Simulation summary

rev-vdW-DF2 gives the band of the rock of CH3 bonded to N (the higher in wavenumber of 2 such; one mode per cell) at the reacting site after the step SiMe3(NMe2) → SiMe3* + NMe2* on bare m-HfO₂(1̄11) (simulation cell of 1.3 nm²) (remark: such values missed their lab check in r2SCAN+rVV10; the product may have lower forms) a vibrational frequency in the harmonic approximation of 1168 cm^-1. r²SCAN predicts that an O atom (bonded to 1 In and 2 Ga; 3.47 Å from the defect) at interstitial H (charge -1; as a hydroxyl; nearest metals Ga at 2.4 Å, Ga at 2.6 Å, In at 2.7 Å, Ga at 2.9 Å and In at 2.9 Å) in amorphous In-Ga-O with In:Ga = 1:2 (remark: such values missed their lab check; a learned potential made the glass; metals trap two of the electrons, and in HSE06 such forms are almost never as stable as charge +1; includes a lasting rearrangement of the glass) has a ¹⁷O C_Q of 6.13 MHz and a quadrupolar asymmetry of 0.29. PBE0-D3(BJ) on r²SCAN+rVV10 geometries predicts that the reaction Ge-O + CH3OH → Ge-OCH3 + H-O of one molecule with one Ge-O bond in a-GeO₂ (scission of a representative 1.74 Å bond, with 4 O around the attacked germanium and 2 Ge subtending 126° at the leaving oxygen) (remark: a learned potential made the glass) has a theoretical HOMO–LUMO gap at Γ of the initial molecule-free cell of 5.89 eV, a theoretical reactant-state energy gap of the cell at the Gamma point (molecule alongside) of 5.68 eV and a theoretical product-state energy gap of the cell at the Gamma point of 5.50 eV. HSE06 gives O-deficient, Eu-doped monoclinic ZrO₂ (P21/c), 6.25% of cation sites holding Eu and 1.56% of O sites empty for charge neutrality (relaxed lattice parameters and positions (zero stress), one Zr₃₀Eu₂O₆₃ SQS, no configurational averaging) (remark: not checked against measurements) a tr(ε_∞)/3 of 4.44. r²SCAN+rVV10//rev-vdW-DF2 gives SiH₃N(CH₃)₂* → SiH₂N(CH₃)₂* + H* on the Si-terminated NiSi₂(111) surface with 1.7 PF₃/nm² preadsorbed (A = 1.15 nm²) (remark: the same calculation in rev-vdW-DF2 missed its lab check on clean surfaces' barriers; the barrier may be too high, as the path starts above the reactants' lowest state; the saddle has no imaginary mode on a rigid slab; any barrier to entering the layer is left out) an E_TS relative to the gas-phase reactant of -0.87 eV. r²SCAN predicts that hydrogen at an interstitial site complexed with a magnesium-for-gallium substitution (Hᵢ–Mg_Ga) in zinc blende GaAs (space group F4̄3m) (charge 0, Cs symmetry, atom: the defect's H, with 1 As and 1 Mg as neighbours) (remark: the cell may be too small) has an ω_E (stiffest axis, all other atoms clamped) of 2248 cm^-1, a second-highest vibrational wavenumber from the single-atom partial Hessian (all other atoms frozen) of 593 cm^-1 and an Einstein wavenumber along the softest principal axis (all other atoms fixed) of 350 cm^-1. r²SCAN ΔSCF on r²SCAN+rVV10 geometries gives an In atom (in a molecule with no bond to the surface; bonded to 3 C) of intact adsorbed InMe3 on Ru(0001) with one fcc-bound H atom per top-layer Ru atom (surface coverage 0.99 nm⁻²) (remark: not checked against measurements; a charge-transfer final state, so the main line may lie higher) a work-function-corrected In 3d5/2 core-level shift relative to In bonded to 3 C in gaseous InMe3 (adsorbate-free surface Φ added) of -2.01 eV and a final-state (screening) part of the In 3d5/2 shift (relative to In bonded to 3 C in gaseous InMe3, after adding the adsorbate-free surface's work function) of -1.99 eV. r²SCAN predicts that a Zn atom (bonded to 4 O; 2.39 Å from the defect) (the higher in coupling of 2 such) at interstitial H (charge -1; as a hydroxyl; nearest metals Zn at 2.4 Å, Zn at 2.4 Å, Zn at 2.4 Å, Zn at 2.7 Å and Ga at 2.9 Å) in amorphous Ga-Zn-O with Ga:Zn = 1:2 (remark: such values missed their lab check; a learned potential made the glass; it may ionize in a larger cell; metals trap two of the electrons, and in HSE06 such forms are almost never as stable as charge +1; includes a lasting rearrangement of the glass) has a ⁶⁷Zn quadrupolar coupling constant C_Q of 37.6 MHz and a quadrupolar asymmetry of 0.38. r²SCAN+rVV10//rev-vdW-DF2 predicts that N2O adsorbed on Rh(111) precovered with 1.9 acac per nm² (1.57 nm² cell, acac: acetylacetonate) (remark: the same calculation in rev-vdW-DF2 missed its lab check on clean surfaces; the slab's lower magnetic state isn't used) has an energy of adsorption (negative = exothermic) of -0.82 eV. r²SCAN with semicore states predicts that an In atom (bonded to 5 O at 2.07 to 2.29 Å) in amorphous 5:1:6 indium-gallium-zinc oxide (pristine, quenched model 5) (remark: such values missed their lab check, which had only other elements; a learned potential made the glass) has a C_Q(¹¹⁵In) of -265 MHz. r²SCAN+rVV10 gives the short-circuited Hf(0001)/Pca2_1-Hf₀.₅Zr₀.₅O₂(001)/Hf(0001) heterostructure (8 cation planes thick, ordered alloy, hcp Hf strained to fit the film, abrupt single-domain model, polarization counted from cubic fluorite, polarized from bottom to top, with one O moved from the film's outermost layer into the electrode at the top interface, one per 79 Å², neutral cell, planes counted from the interface that the polarization points away from) (remark: not checked against measurements; the electrode is strained by up to 5.1%) an average cation Bader charge in cation layer 1 of 2.28 e, an average cation Bader charge in cation layer 2 of 2.67 e, an average cation Bader charge in cation layer 3 of 2.67 e, an average cation Bader charge in cation layer 4 of 2.67 e, an average cation Bader charge in cation layer 5 of 2.67 e and an average cation Bader charge in cation layer 6 of 2.67 e. LAK with a full core hole on r²SCAN geometries predicts that an O atom (neighbours Zn at 2.06 Å (which has 4 O), Zn at 2.13 Å (5 O), In at 2.14 Å (5 O), In at 2.16 Å (6 O)) in amorphous 2:1:3 indium-gallium-zinc oxide (sample 4, generated by quenching, no defect introduced, smeared by 1 eV, energy axis anchored to the peak position measured for ZnO) (remark: not checked against measurements; a learned potential made the glass) has an O K-edge absorption intensity at the top of peak 1 of 3 (as a cross section) of 0.96 Mb, a cross section at the 2nd of 3 maxima in the O K-edge NEXAFS of 0.60 Mb and an O K-edge XANES peak cross-section (peak 3 of 3) of 0.63 Mb.